Calculated properties

beta-silicon nitride, Si(N)-H(i) complex, charge +1, spin 1/2, on the N site with 3 Si at a mean 1.74 Å, about Cs symmetry, nucleus: N with 3 Si at 1.72 to 1.75 Å, 2.9 Å from the atom with the most spin, mean of 2 alike
functional: PBEsol on HSE06 geometries
remark: this charge is never the stable one
a_iso(¹⁴N): 6.58 MHz
axial part b of the ¹⁴N hyperfine interaction (A∥ = a_iso + 2b): 1.46 MHz
quadrupolar coupling constant CQ for nitrogen-14: -2.29 MHz
N↑ − N↓ in the atom's Voronoi cell: 0.029 electrons

wurtzite AlN [P63mc], interstitial Al, charge +2, spin 1/2, about C3v symmetry, nucleus: N with 4 Al at 1.88 to 1.90 Å, 2.71 Å from the atom with the most spin, mean of 3 alike
functional: PBEsol on HSE06 geometries
remark: this charge is never the stable one
a_iso(¹⁴N): 29.6 MHz
axial part b of the ¹⁴N hyperfine interaction (A∥ = a_iso + 2b): 3.44 MHz
N↑ − N↓ in the atom's Voronoi cell: 0.082 electrons

orthorhombic disilicon dinitride oxide (Si2N2O) [Cmc21, no. 36], N(O)-H(i) complex, charge -1, spin 1/2, about Cs symmetry, nucleus: N with 1 H at 1.03 Å and 2 Si at 1.70 Å, part of the defect, 1.7 Å from the atom with the most spin
functional: DD-PBE0 on HSE06 geometries
remark: this charge is never the stable one
a_iso(¹⁴N): 108 MHz
axial part b of the ¹⁴N hyperfine interaction (A∥ = a_iso + 2b): -0.46 MHz
quadrupolar coupling constant CQ for nitrogen-14: 2.73 MHz
N↑ − N↓ in the atom's Voronoi cell: 0.073 electrons

quartz (silica) [P3221, no. 154], N(O)-P(Si) complex, charge -1, spin 1/2, about C1 symmetry, nucleus: N with 1 P at 1.56 Å and 1 Si at 1.63 Å, part of the defect, 1.56 Å from the atom with the most spin
functional: HSE06
remark: this charge is never the stable one
a_iso(¹⁴N): 11.1 MHz
axial part b of the ¹⁴N hyperfine interaction (A∥ = a_iso + 2b): 2.64 MHz
quadrupolar coupling constant CQ for nitrogen-14: 2.27 MHz
EFG asymmetry parameter η: 0.24
N↑ − N↓ in the atom's Voronoi cell: 0.047 electrons
spin-up minus spin-down s occupation in the atom's PAW sphere: 0.004 electrons

m-zirconium dioxide, N(O) defect, charge 0, spin 1/2, on the O site with 3 Zr at a mean 2.09 Å, about C1 symmetry, nucleus: N with 3 Zr at 2.12 to 2.20 Å, part of the defect and with the most spin
functional: DD-PBE0 on HSE06 geometries
remark: this charge is never the stable one
a_iso(¹⁴N): 14.6 MHz
axial part b of the ¹⁴N hyperfine interaction (A∥ = a_iso + 2b): 35.7 MHz
quadrupolar coupling constant CQ for nitrogen-14: 6.56 MHz
N↑ − N↓ in the atom's Voronoi cell: 0.841 electrons

gallium nitride (GaN), P(N)-H(i) complex, charge 0, spin 1/2, about Cs symmetry, nucleus: N with 4 Ga at 1.94 to 1.96 Å, 4.93 Å from the atom with the most spin
functional: HSE06
remark: this charge is never the stable one
a_iso(¹⁴N): 14.2 MHz
axial part b of the ¹⁴N hyperfine interaction (A∥ = a_iso + 2b): 1.88 MHz
quadrupolar coupling constant CQ for nitrogen-14: 0.37 MHz
EFG asymmetry parameter η: 0.57
N↑ − N↓ in the atom's Voronoi cell: 0.039 electrons
spin-up minus spin-down s occupation in the atom's PAW sphere: 0.005 electrons

magnesium oxide (MgO), N(O)-V(Mg) complex, charge -2, spin 1/2, about C4v symmetry, nucleus: N with 5 Mg at 2.09 to 2.10 Å, part of the defect and with the most spin
functional: HSE06
a_iso(¹⁴N): 21.3 MHz
axial part b of the ¹⁴N hyperfine interaction (A∥ = a_iso + 2b): 37.4 MHz
quadrupolar coupling constant CQ for nitrogen-14: 6.74 MHz
EFG asymmetry parameter η: 0.00
N↑ − N↓ in the atom's Voronoi cell: 0.847 electrons
spin-up minus spin-down s occupation in the atom's PAW sphere: 0.018 electrons

monoclinic hafnia [P21/c, no. 14], N(O)-V(O) complex, charge 0, spin 1/2, on the O site with 4 Hf at a mean 2.20 Å and the O site with 3 Hf at a mean 2.08 Å, about C1 symmetry, nucleus: N with 4 Hf at 2.08 to 2.20 Å, part of the defect, 4.38 Å from the atom with the most spin
functional: r2SCAN on HSE06 geometries
remark: in a test radical the isotropic part was over 25% off the all-electron value
a_iso(¹⁴N): 5.45 MHz
axial part b of the ¹⁴N hyperfine interaction (A∥ = a_iso + 2b): 1.95 MHz

4H-silicon carbide [P63mc, no. 186], N(C)-P(C) complex, 4H polytype, charge +1, spin 1/2, on the hexagonal site of C and the hexagonal site of C, about C1 symmetry, nucleus: N with 4 Si at 1.88 to 1.90 Å, part of the defect, 1.88 Å from the atom with the most spin
functional: PBEsol on HSE06 geometries
remark: sensitive to the k-mesh
a_iso(¹⁴N): 47.4 MHz
axial part b of the ¹⁴N hyperfine interaction (A∥ = a_iso + 2b): 1.10 MHz
quadrupolar coupling constant CQ for nitrogen-14: -0.74 MHz
N↑ − N↓ in the atom's Voronoi cell: 0.046 electrons

α-aluminum oxide [R-3c, no. 167], N(O)-V(Al) complex, charge -1, spin 1/2, about C1 symmetry, nucleus: N with 1 O at 1.42 Å and 2 Al at 2.00 to 2.01 Å, part of the defect and with the most spin
functional: r2SCAN on HSE06 geometries
remark: in a test radical the isotropic part was over 25% off the all-electron value
a_iso(¹⁴N): 72.0 MHz
axial part b of the ¹⁴N hyperfine interaction (A∥ = a_iso + 2b): 44.2 MHz

cubic boron nitride (BN) [F-43m, no. 216], V(B)-V(N) complex, charge -1, spin 1/2, about Cs symmetry, nucleus: N with 3 B at 1.47 to 1.49 Å, 2.74 Å from the atom with the most spin, mean of 2 alike
functional: r2SCAN on HSE06 geometries
remark: in a test radical the isotropic part was over 25% off the all-electron value
a_iso(¹⁴N): 14.6 MHz
axial part b of the ¹⁴N hyperfine interaction (A∥ = a_iso + 2b): 6.21 MHz

wurtzite ZnO [P63mc], N on O's site next to a vacancy of O, charge +2, spin 1/2, about Cs symmetry, nucleus: N with 4 Zn at 1.88 to 2.07 Å, part of the defect and with the most spin
functional: HSE06
a_iso(¹⁴N): 20.4 MHz
axial part b of the ¹⁴N hyperfine interaction (A∥ = a_iso + 2b): 31.9 MHz
quadrupolar coupling constant CQ for nitrogen-14: 5.20 MHz
EFG asymmetry parameter η: 0.08
N↑ − N↓ in the atom's Voronoi cell: 0.694 electrons
spin-up minus spin-down s occupation in the atom's PAW sphere: 0.016 electrons